First-principles data

formula  space group  theory  remark  result
K4Pm3AcO8  R-3m  r2SCAN  4f levels left out  calculated SOC-corrected band gap 3.67 eV
Fe2 V1 W1  P4/mmm, #123  r2SCAN  -  first-neighbor distance r(V–Fe) 2.53 Å; first-neighbor distance r(W–Fe) 2.63 Å